Computed values

Crystal & Case & Theory & Remark & Segregation energy from a substitutional site in bulk NiAl (negative if bound) (most stable site) [eV] \\
\hline
P_Al at the Σ5 (310)[001] STGB of CsCl-type NiAl & one solute atom per 0.78 nm² & RPBE & not checked against measurements & -0.77 \\